Rh₄Zr₄Zn₃Mg (No. 107) / HSEsol / cell volume per atom: 16.2 Å^3/atom
Cd₅BeSe₂Te₄ (No. 156) / GGA-PBEsol / elastic stiffness c33: 87.36 GPa / elastic stiffness c44: 13.21 GPa / ν_H: 0.348 / longitudinal sound velocity v_l (polycrystalline): 3.416 km s⁻¹ / transverse wave speed c_T in a polycrystalline solid: 1.647 km s⁻¹ / Debye temperature derived from elastic moduli: 177.3 K
Be₄S₃O (No. 215) / r²SCAN+D4 / E_form: -1.54 eV/atom
Au₉VNb₂ (No. 164) / r²SCAN / E_form: 0.12 eV/atom
Pt₂Hf₃SSe₉ (No. 156), +1% axial strain in the [11̄00] direction / rVV10 (remark: without LO-TO splitting) / highest-frequency Γ mode without LO–TO splitting: 282 cm^-1
GaInAlBAs₄ (No. 6) / r²SCAN+D3(BJ)-ATM / cell volume per atom: 21.4 Å^3/atom
AlMg₂AgO₄ (No. 121) / GGA-PBEsol / harmonic mean of the directional hole effective masses: 1.913 m_e / G_H: 39.89 GPa / VRH-averaged elastic modulus E: 108.1 GPa / elastic stiffness c11: 165.5 GPa / elastic stiffness c12: 111.5 GPa
ottemannite (Sn₂S₃), +1.5% axial strain in the [010] direction / HSE / calculated band-gap energy: 1.50 eV [experiment: unstrained Sn2S3 (Pnma): band gap 1.1 eV (single crystal, 300 K, indirect, XPS and IPES)]
SrNiAlGe2 (I4mm) / AM05 / near-Fermi-level density of states (DOS, window half-width ≈ 0.2 eV): 0.327 states/eV per atom
SnBaF₆ (No. 225), -0.8% (001) biaxial strain / GGA-PBEsol / calculated band-gap energy: 5.91 eV
NiAuSn (I4/mmm), -0.75% uniaxial strain along [100] / GGA-PBEsol / cell volume per atom: 16.9 Å^3/atom
GaSb3SeTe5 (Pm) / rVV10 (remark: without LO-TO splitting) / highest-frequency Γ mode without LO–TO splitting: 169 cm^-1